Computed values

1. KNiCl3 (space group P63/mmc): hybrid DFT (HSE06) computed smallest direct band-gap energy Eg,dir 4.41 eV